orthorhombic B3As2N (Cmc21, No. 36) by DFT (PBEsol) -> longitudinal sound velocity vl (polycrystalline) 8.949 km/s, polycrystalline transverse sound velocity 5.735 km/s, Debye temperature derived from elastic moduli 855.9 K
trigonal KAgBr2 (P-3m1, No. 164) by SevenNet-l3i5 (machine-learned potential) -> lowest ω_opt(Γ) (< 0 if imaginary) 35.98 cm^-1
hexagonal MoVTe4 (P-6m2, No. 187), neutral interstitial O (O_i), 24-atom simulation cell, with respect to the elemental phases by rev-vdW-DF2 -> formation energy -1.72 eV
CuAu-ordered GaP0.5As0.5, N on the P site (NP), 25% N-doped by DFT (PBEsol) -> a 3.842 Å, lattice parameter c 5.444 Å, average bond length at the dopant site (4 nearest neighbors) 2.098 Å, per-atom volume change ΔV/V0 -5.936 %
hexagonal MoN (P63/mmc, No. 194), neutral N vacancy (VN), (0001)-oriented, in-plane biaxial strain of -0.8%, supercell size 32 atoms by DFT-LDA -> DOS within ~0.4 eV of EF 0.412 states/eV per atom
monoclinic ordered In0.2Al0.8Sb (Cm, No. 8) by DFT (PBEsol) (remark: doubtful: the k-mesh, or the interpolation on it, may be too coarse) -> a 7.626 Å, unit-cell edge length b 4.425 Å, lattice parameter c 18.15 Å
orthorhombic ordered Cd0.75Zn0.25Te0.5Se0.5 (Cmm2, No. 35) by SevenNet-0 (machine-learned potential) -> VRH shear modulus G 12.33 GPa, VRH-averaged elastic modulus E 33.60 GPa, ω_max(Γ) of the simulation cell 167.3 cm^-1, energy of mixing ΔE_mix (reference states: Cd3ZnSe4 and Cd3ZnTe4, both in space group P-43m) 9.742 meV atom⁻¹, Poisson's ratio (Hill) 0.362, longitudinal sound velocity vl (polycrystalline) 3.245 km/s
Mg2ZnSi3N6 (P31m) by DFT (PBE) -> VRH shear modulus G 85.72 GPa, VRH-averaged elastic modulus E 216.8 GPa, ω_max(Γ) of the simulation cell 1014 cm^-1, energy of mixing ΔE_mix (reference states: ZnSiN2 and MgSiN2, both in space group P3m1) -7.672 meV atom⁻¹
monoclinic Sc5InN6 (P2/m, No. 10), neutral In-on-Sc antisite (InSc) (site 3 of 3), simulation box of 24 atoms by DFT (PBE) -> average outward displacement of the defect's nearest neighbors 0.051 Å, maximum host-atom displacement Δr_max 0.060 Å
monoclinic ordered In0.6Ga0.4As (Cm, No. 8), (010) face, film 8.5 angstroms in thickness by PBE+D3(BJ) (remark: doubtful: it includes the strain energy of another functional's geometry) -> surface energy per unit area 0.67 J/m2
hexagonal InTe (P63/mmc, No. 194), 2D form, 2-layer slab by HSE06@PBE -> conduction band minimum below the vacuum level 3.78 eV
η-AuSn4 (Ccce), (001) surface, 6.5 Å film by DFT (PBE) (remark: doubtful: it includes the strain energy of another functional's geometry) -> surface energy per unit area 0.44 J/m2
orthorhombic PdNiGaAs (Pmn21, No. 31), (010) face, film 11.3 angstroms in thickness by DFT (PBEsol) -> DOS within ~0.2 eV of EF 0.471 states/eV per atom
tetragonal CdBe4Se5 (I-4m2, No. 119), (100) face, film 7.4 angstroms in thickness by HSE06 hybrid DFT -> calculated smallest direct gap 2.831 eV
monoclinic GaAlO3 (Cm, No. 8), neutral Al vacancy (VAl) (6-fold site), 30-atom simulation cell, with respect to the elemental phases by WC (remark: doubtful: it includes the strain energy of another functional's geometry) -> formation energy 12.31 eV
β-CuCl, (11-20) face, film 7.7 angstroms in thickness by PBE+D3(BJ) -> ionisation energy 4.35 eV